Calculated properties

| compound | system | theory | remark | result |
|---|---|---|---|---|
| bare (0001) surface of α-Al2O3 | reaction AlMe2* → AlMe* + Me* (further dissociation; following AlMe3 → AlMe2* + Me*; the grafted Al is bonded to three O of the surface), 1.37 nm² cell | HSE06-D3(BJ)//r²SCAN+rVV10 | not checked against measurements | E_act 0.01 eV; overall activation energy, largest rise from any state to a later one 0.01 eV |
| bare silicon (001) wafer surface, 2×1 reconstructed | reaction Si(SiH3)4(g) → Si(SiH3)3* + SiH3* (dissociative adsorption; the two halves go to facing atoms of two dimer rows) at whichever two nearby dimer atoms give the lowest path (bare Si and bare Si), 2.36 nm² cell | HSE06-D3(BJ)//r²SCAN+rVV10 | r2SCAN+rVV10 missed its lab check on barriers; a barrierless path may exist; a lower path may exist; a spin crossing wasn't calculated; other bonds change too; the saddle covers only part of the step; the saddle may be that of another motion | forward reaction barrier from the adsorbed state 0.08 eV; energy of the transition state above the separated reactants -1.11 eV; reverse barrier height Eb,rev 3.58 eV; overall activation energy, largest rise from any state to a later one 0.08 eV |
| OH/H-terminated AlN(10-10) (one OH per surface Al, one H per surface N) | etch step *Al + *NH2 + HCl(g) → *Al-Cl + NH3(g) (HCl turning NH2 into NH3; once the site has reacted with 1 HCl), 0.93 nm² cell | rev-vdW-DF2//r²SCAN+rVV10 | not checked against measurements; a barrierless path may exist; includes the relief of any strain from the step before; the path doesn't form the gaseous product; the surface is metastable, as it has a lower form | ΔE‡ relative to the adsorbed reactants 2.90 eV; ΔETS vs. isolated reactants 2.46 eV |
| monoclinic HfO2(001) ALD starting surface with 7.6 bridging hydroxyls (OH) per nm² | reaction O-H* + Ta(NMe2)5 → O-Ta(NMe2)4* + HNMe2 (first ligand exchange), 1.06 nm² cell | RPBE//r²SCAN+rVV10 | r2SCAN+rVV10 missed its lab check on barriers; crowded by its periodic images | forward reaction barrier from the adsorbed state 1.87 eV; energy of the transition state above the separated reactants 2.87 eV; reverse activation energy from the adsorbed products 0.26 eV |